DFT results

When an N vacancy with 2 F atoms added near the interface between SiO2 and GaN(1-100) (0.5 Å deep in GaN, measured from interface 1) is calculated with TASK (remark: one site in one model; a metastable level in HSE06; its depth differs with its charge; the same calculation in HSE06 missed its lab check), the ε(0/-1) − E_VBM, GaN is 2.00 eV.

We ran HISS on V_O defect in the interface region of Al2SiO5 on GaN(0001) (GaN(000-1) N-face/amorphous Al2SiO5, interface 2, 3.3 Å into the Al2SiO5, site with 1 Al + 1 Si nearest neighbours) (remark: one site in one model; a metastable level in HSE06; a nearby site is lower; a lower state of another sort isn't counted; the same calculation in HSE06 missed its lab check) and found that its ε(+1/0) − E_VBM, GaN is 2.35 eV.

When Ga-vacancy defect near the interface of a pseudomorphically strained Al0.5Ga0.5N epilayer on GaN(0001) (d = 3.6 Å from interface 1 into GaN, (0001) Ga-face of GaN abutting Al0.5Ga0.5N, NN: 4 N) is calculated with HSE06 (remark: one site in one model; the defect moves or rebonds away from this site; this method missed its lab check), the ε(+3/0) − E_VBM, GaN is 0.85 eV, the CTL (+3/0) depth below the GaN CBM is 2.36 eV, the ε(+3/0) − E_VBM, Al0.5Ga0.5N is 1.28 eV and the CTL (+3/0) depth below the Al0.5Ga0.5N CBM is 2.87 eV.

We ran HSE06 on an Al vacancy near the interface of pseudomorphic Al0.25Ga0.75N on GaN(0001) (in Al0.25Ga0.75N, 4.2 Å from interface 1 (GaN (0001), Ga face, against Al0.25Ga0.75N), 4 N first neighbours) (remark: one site in one model; a metastable level; the defect moves or rebonds away from this site; this method missed its lab check) and found that its ε(+3/0) − E_VBM, GaN is 0.90 eV.

We ran TASK on an O vacancy with 2 H atoms added near the interface between Al2O3 and GaN(0001) (interface 1, GaN (0001) (Ga face)/amorphous Al2O3, d = 1.1 Å into the Al2O3) (remark: one site in one model; a metastable level in HSE06; the same calculation in HSE06 missed its lab check) and found that its ε(+2/+1) − E_VBM, GaN is 2.80 eV and its ε(+1/0) − E_VBM, GaN is 0.82 eV.

We ran HSE06 on a Ga dangling bond (backed by three N) with added O near the interface of Si3N4 on the polar faces of GaN (0.6 Å into the GaN from interface 1, the Ga face, (0001), of GaN against Si3N4) (remark: one site in one model; a metastable level; a lower structure may be missing; the passivant also bonds to other atoms; the defect moves or rebonds away from this site; this method missed its lab check) and found that its ε(+1/0) − E_VBM, GaN is 1.51 eV.

We ran HSE06 on interstitial H near the interface of HfO2 on GaN(0001) (0.1 Å into the GaN from interface 2, the N face, (000-1), of GaN against HfO2, bonded to 1 N at charge +1, bonded to 3 Hf at charge -1) (remark: one site in one model; a metastable level; includes a wider rearrangement of the stack; the H stays a proton, with its electrons on the stack's own atoms; not converged with the cell's size; this method missed its lab check) and found that its ε(0/-1) − E_VBM, GaN is 1.03 eV, its CTL (0/-1) depth below the GaN CBM is 2.18 eV, its E(0/-1) − EV, with EV of amorphous HfO2 is 1.72 eV and its conduction band minimum of amorphous HfO2 minus the (0/-1) charge transition level is 3.84 eV.